Simulation summary

Crystal & Symmetry & Case & Method & Result \\
\hline
Al3 Ca2 Zn1 & Cm, #8 & (20$\bar{1}$) facet, Ca termination above Al and Zn & r²SCAN & work function 2.9 eV \\
F1 Na5 O16 Si4 Tb4 & I$\bar{4}$, #82 & neutral V$_\text{Si}$ center, μ_Si at the Si-rich limit & r²SCAN & change of net moment without 4f moments 0.0 μB \\